DFT-r2SCAN run on Al substituting for Si at the coincidence interface of Si-terminated NiSi2(111) with Ti-terminated TiN(111), substituting on the most compressed Si site, one solute atom per 0.88 nm², matched at 7:12 surface cells, rotated by 10.9°, TiN strained by -2.8% and -2.8% (remark: not checked against measurements; an idealized interface, with no sites tried inside the TiN) finished: segregation energy from a substitutional site in bulk NiSi2 (negative if bound) = 0.28 eV
DFT-r2SCAN run on substitutional Mn on the Ni site at the Σ3 (111)[1-10] symmetric tilt grain boundary in NiSi2 (fluorite structure), substituting for Ni 2.1 Å from the boundary plane, one solute atom per 0.88 nm² (remark: not checked against measurements) finished: segregation energy from a substitutional site in bulk NiSi2 (negative if bound) = 1.52 eV